- methyl-terminated amorphous SiO2 with residual OH (2.8 Si-CH3 and 1.4 OH per nm²), a model of SiOCH, methoxytrimethylsilane adsorbed, lateral cell area 1.45 nm², under 10 Pa of gas: transition-state theory on r²SCAN+rVV10 (remark: not checked against measurements; one patch of a glass that a learned potential made; the slab may have a lower form) log10 of the equilibrium fractional coverage by the intact molecule, ignoring reactions (250 °C) -6.3
- amorphous Al2O3 with 7.2 OH per nm², bis(tert-butylimido)bis(dimethylamido)molybdenum adsorbed on a full inhibitor layer of ethanol (bound by EtOH + OH* → C2H5O* + H2O; 5.4 per nm²), less one molecule per cell,, 1.11 nm² cell, gas at 10 Pa: transition-state theory on ωB97M-V//r²SCAN+rVV10 (remark: not checked against measurements; crowded by its periodic images; one patch of a glass that a learned potential made; the slab has a lower form; with estimated vibrations) log10 of the equilibrium fractional coverage by the intact molecule, ignoring reactions (250 °C) -5.4
- amorphous Si3N4 with surface densities of 4.3 NH2 and 4.3 NH per nm², tetrakis(tert-butoxo)hafnium adsorbed on a full inhibitor layer of acetic acid (bound by AcOH + NH2* → C2H3O2* + NH3; 4.3 per nm²), less one molecule per cell,, lateral cell area 1.16 nm², under 10 Pa of gas: transition-state theory on ωB97M-V//r²SCAN+rVV10 (remark: not checked against measurements; crowded by its periodic images; one patch of a glass that a learned potential made; the slab has a lower form; with estimated vibrations) log10 of the equilibrium fractional coverage by the intact molecule, ignoring reactions (250 °C) -7.0
- bare W(110), tetrakis(dimethylamido)hafnium adsorbed on a full inhibitor layer of p-toluidine (bound by toluidine → C7H8N* + ½ H2; 2.0 per nm²), less one molecule per cell,, 1.48 nm² cell, gas at 10 Pa: transition-state theory on r²SCAN+rVV10 (remark: not checked against measurements; with estimated vibrations) log10 of the equilibrium fractional coverage by the intact molecule, ignoring reactions (250 °C) -7.7
- bare Ru(0001) surface, tetrakis(dimethylamido)titanium adsorbed on a full inhibitor layer of acetylacetone (enol) (bound by Hacac → C5H7O2* + ½ H2; 2.5 per nm²), lateral cell area 1.57 nm², under 10 Pa of gas: transition-state theory on r²SCAN+rVV10 (remark: not checked against measurements; with estimated vibrations) log10 of the equilibrium fractional coverage by the intact molecule, ignoring reactions (250 °C) -6.9